tetragonal PdO by r2SCAN -> net magnetic moment 0.00 μB/atom
Ag10Si4O13 (P-1) by r2SCAN -> net magnetic moment 0.00 μB/atom
monoclinic Li4Ba3Sn8 (C2/m) by r2SCAN -> net magnetic moment 0.00 μB/atom
monoclinic BeSiSbP (Cc) by r2SCAN -> net magnetic moment 0.00 μB/atom
orthorhombic Pd8GaGe2 (Immm) by r2SCAN -> net magnetic moment 0.00 μB/atom
hexagonal Ba2RhCu (P63/mmc) by rev-vdW-DF2 -> net magnetic moment 0.00 μB/atom
trigonal Eu3Si6O9N4 (P3) by r2SCAN (remark: the magnetic order is undecided) -> net magnetic moment 0.95 μB/atom
alpha-TeO2 by HSE06 -> net magnetic moment 0.00 μB/atom
monoclinic Sr2VO(PO4)2 (Cc) by r²SCAN+U (remark: the magnetic order is undecided) -> net magnetic moment 0.07 μB/atom
orthorhombic KY2CuS4 (Cmcm) by HSE06 -> net magnetic moment 0.00 μB/atom
orthorhombic Sc6Ni5 (Immm) by r2SCAN -> net magnetic moment 0.00 μB/atom
orthorhombic KAu3Cd2 (Cmcm) by r2SCAN -> net magnetic moment 0.00 μB/atom